Simulation summary

According to r2SCAN, Ba4Os6O18Cl [I23] (remark: metallic, and in good metals electrons carry most of the heat) has a bulk over shear modulus of 2.19, a longitudinal sound speed of 5.06 km/s, a transverse sound speed of 2.70 km/s, a mean sound speed of 3.01 km/s, a Debye temperature of 369 K and a minimum lattice thermal conductivity of 0.99 W/(m K). At the r2SCAN level, Sc5Sb4Se [Immm, orthorhombic] (remark: metallic, and in good metals electrons carry most of the heat) shows a bulk over shear modulus of 1.63, a longitudinal sound speed of 4.96 km/s, a transverse sound speed of 2.88 km/s, a mean sound speed of 3.20 km/s, a Debye temperature of 328 K and a minimum lattice thermal conductivity of 0.71 W/(m K).